Calculations on an O atom (bonded to 4 Zn at 1.94 to 2.05 Å) in amorphous InGaZnO₄ with a low mass density of 4.75 g cm⁻³ (non-defective cell, melt-quench realization 4) with HSE06 on r2SCAN geometries (remark: such values missed their lab check; a learned potential made the glass) yield a ¹⁷O C_Q of -2.53 MHz.